Calculations on tetragonal CrF6Nb (I4/mmm) with DFT (r2SCAN) yield a density of 3.14 g/cm³, an energy above competing phases of 69 meV/atom and a cohesive energy of 4.94 eV/atom.

Calculations on trigonal Br2Ra2RbSb (P-3m1) with r2SCAN+rVV10 yield a density of 5.19 g/cm³, an energy above competing phases of 26 meV/atom and a cohesive energy of 3.43 eV/atom.

With DFT (r2SCAN), we obtain for cubic MnNi4Sb (F-43m) a density of 8.92 g/cm³, a cohesive energy of 4.11 eV/atom and a states at Fermi level of 0.788 per eV per atom.

Calculations on rhombohedral AlBi3Cl4Te (R-3m) with r2SCAN+rVV10 yield a density of 5.11 g/cm³, an energy above competing phases of 16 meV/atom and a cohesive energy of 3.17 eV/atom.

Calculations on tetragonal IrLiRhSb (P4/nmm) (no spin) with DFT (r2SCAN) yield a density of 12.12 g/cm³, a cohesive energy of 4.62 eV/atom and a states at Fermi level of 0.32 per eV per atom.

Calculations on monoclinic MnO5Sr4 (C2) with r2SCAN+U yield a density of 5.04 g/cm³.

Calculations on SrGd2Fe2O7 (P42/mnm) with r2SCAN+U yield a density of 6.92 g/cm³ and an energy above competing phases of -9 meV/atom.

With DFT (r2SCAN), we obtain for AgAl3Te5 (Cc) a density of 4.82 g/cm³ and a cohesive energy of 3.28 eV/atom.

Calculations on tetragonal Al4MoRe3 (P4mm) with DFT (PBE) yield a density of 10.83 g/cm³, an energy above competing phases of -9 meV/atom, a cohesive energy of 5.75 eV/atom and a states at Fermi level of 0.35 per eV per atom.

With DFT (r2SCAN), we obtain for monoclinic Ac2LiO6Os (P2_1/c) a density of 9.64 g/cm³, an energy above competing phases of -79 meV/atom and a cohesive energy of 6.10 eV/atom.

Calculations on tetragonal CsF5Pb2 (I4/mcm) with DFT (PBE) yield a density of 6.09 g/cm³, an energy above competing phases of 47 meV/atom and a cohesive energy of 3.96 eV/atom.

Calculations on NiIrO3 (P-1) with DFT (r2SCAN) yield a density of 9.61 g/cm³, an energy above competing phases of 119 meV/atom and a cohesive energy of 4.98 eV/atom.

With DFT (r2SCAN), we obtain for orthorhombic Cs2LiO4V (Cmc2_1) a density of 4.26 g/cm³, an energy above competing phases of -28 meV/atom and a cohesive energy of 4.82 eV/atom.

With DFT (r2SCAN), we obtain for rhombohedral Lu2O6SrZr (R3) a density of 7.42 g/cm³, an energy above competing phases of 53 meV/atom and a cohesive energy of 6.99 eV/atom.

Calculations on FeVO4 (P-43m) with r2SCAN+U yield a density of 3.97 g/cm³. Experiment gives FeVO4 (P-1) a density of 3.68 g/cm³.

Calculations on orthorhombic Cu4Si4YZr2 (Immm) with DFT (PBE) yield a density of 6.14 g/cm³, a cohesive energy of 5.06 eV/atom and a states at Fermi level of 0.46 per eV per atom.

With DFT (r2SCAN), we obtain for hexagonal As2Cu3GeMn3 (P-62m) a density of 7.20 g/cm³, a cohesive energy of 3.64 eV/atom and a states at Fermi level of 0.29 per eV per atom.

Calculations on alpha-magnesium antimonide with DFT (r2SCAN) yield a density of 4.03 g/cm³ and a cohesive energy of 2.53 eV/atom. When Mg3Sb2 (P-3m1) is measured, the density is 4.088 g/cm³ (α).

With DFT (r2SCAN), we obtain for tetragonal SbScTe (P4/nmm) a density of 6.36 g/cm³, an energy above competing phases of 81 meV/atom, a cohesive energy of 3.92 eV/atom and a states at Fermi level of 0.18 per eV per atom.

With DFT (PBE), we obtain for rhombohedral AsBrCa2 (R-3m) a density of 3.38 g/cm³, an energy above competing phases of -39 meV/atom and a cohesive energy of 3.60 eV/atom.

Calculations on orthorhombic CdLi2Mn4N4 (Pmm2) with DFT (r2SCAN) yield a density of 4.83 g/cm³, an energy above competing phases of 174 meV/atom, a cohesive energy of 3.68 eV/atom and a states at Fermi level of 0.09 per eV per atom.

With DFT (PBE), we obtain for CaGe(BO3)2 (R-3) a density of 3.69 g/cm³, an energy above competing phases of 13 meV/atom and a cohesive energy of 6.07 eV/atom.

Calculations on orthorhombic B4NiSc (Cmmm) with DFT (PBE) yield a density of 4.62 g/cm³, an energy above competing phases of -56 meV/atom, a cohesive energy of 6.21 eV/atom and a states at Fermi level of 0.33 per eV per atom.

Calculations on tetragonal As4Rb2Ru3V (P4_2/mcm) with r2SCAN+rVV10 yield a density of 6.02 g/cm³, an energy above competing phases of 45 meV/atom, a cohesive energy of 4.35 eV/atom and a states at Fermi level of 0.41 per eV per atom.